DFT results

| compound | symmetry | theory | volume [Å³/atom] |
|---|---|---|---|
| NiBiTe | Pmn21 | r²SCAN+rVV10 | 23.0 |